Simulation summary

CoNi2OF4 in Cmc21
functional: PBE+U
largest spin moment on one atom: 2.770 μB

CoO in R-3m, on the lattice of MnO
functional: PBE
largest spin moment on one atom: 2.480 μB
experiment: unstrained CoO (NaCl type): ordered moment 3.8 μB (for Co, low temperature, type 2 structure, moment 11.5 deg from [001], neutron diffraction)

Nb5CrRu10C4 in P4/m
functional: PBE
largest spin moment on one atom: 2.500 μB

Cr2Ag10Al3 in Immm
functional: PBE
largest spin moment on one atom: 3.580 μB